Simulation summary

We ran r2SCAN on Ta2O5 [Pnma] and found that its net magnetic moment μ is 0.0 Bohr magnetons per atom. When SbAsTe3 [C2/m] is calculated with r2SCAN+rVV10, the bulk modulus B_0 is 26 GPa. When LuFe2SiC [Cmcm] is calculated with r2SCAN, the shear modulus G is 85 GPa and the Young's modulus E is 215 GPa. When PtZr4C2Cl3 [R-3m] is calculated with r2SCAN, the average volume per atom is 19 Å³ per atom. When HgCd2F6 [P3112] is calculated with r2SCAN+rVV10, the formation enthalpy is -2.2 eV/atom. When ordered HgGe0.5Si0.5As2 [I-4] is calculated with HSE06, the calculated direct band gap is 0.08 eV and the calculated E_g^SOC is 0.00 eV. We ran r2SCAN+rVV10 on Cd30SnSe22S10 [Cm] and found that its net magnetic moment μ is 0.0 Bohr magnetons per atom. When KScTe2 [R-3m] is calculated with r2SCAN+rVV10, the bulk modulus B_0 is 35 GPa. We ran r2SCAN+rVV10 on PbSn7Te8 [R3m] and found that its bulk modulus B_0 is 36 GPa. We ran r2SCANh on Ca10As2S7 [P2_1/c] and found that its calculated bandgap energy is 1.9 eV. When YSc15SnSi15O56 [C2] is calculated with r2SCAN, the net magnetic moment μ is 0.0 Bohr magnetons per atom. We ran r2SCAN on BaIr2P2 [P3221] and found that its volumetric mass density is 9.90 g/cm^3, its ΔE vs. competing phases is 25 meV per atom and its E_coh is 5.60 eV/atom. When cubic perovskite BaNbO3 (face: (1 0 0), rich: Ba) is calculated with r2SCAN, the minimum surface energy among (100) terminations at the Ba-rich end of the chemical potential range is 0.48 J m-2. When ThPt3 [P6_3/mmc] is calculated with r2SCAN, the calculated bandgap energy is 0.0 eV. When Sr3Ca2Pb3(11-22) [P6_3/mcm] is calculated with r2SCAN, the surface energy σ is 0.5 J m-2. When Ca4ScGaAl2O10 [P21/c] is calculated with HSE06, the formation enthalpy is -3.0 eV/atom. We ran r2SCAN+rVV10 on CdBeTe2(302) [P4_12_12] and found that its surface energy σ is 0.4 J m-2. When TlPb15Te16 [Im-3m] is calculated with r2SCAN, the net magnetic moment μ is 0.0 Bohr magnetons per atom. When Sc3Te4 [I-43m] is calculated with r2SCAN, the shear modulus G is 30 GPa and the Young's modulus E is 75 GPa. We ran r2SCAN on CaCuVO4F [C2/c] and found that its net magnetic moment μ is 0.0 Bohr magnetons per atom. We ran r2SCAN+rVV10 on SrTh13RuS13 [P4/mmm] and found that its formation enthalpy is -2.0 eV/atom. We ran r2SCAN on N-Nb2O5(001) [C2/m] and found that its energy of adsorption of H2O at a metal or metalloid ion site is -0.65 eV, its energy of adsorption of NH3 at a metal or metalloid ion site is -0.86 eV and its adsorption energy difference (H2O minus NH3) at a metal or metalloid cation site is 0.21 eV. We ran r2SCAN+rVV10 on Zn4Re2Te5O26 [P-3] and found that its bulk modulus B_0 is 68 GPa. We ran HSE06 on MgIn2N2 [R-3m] and found that its calculated bandgap energy is 1.1 eV.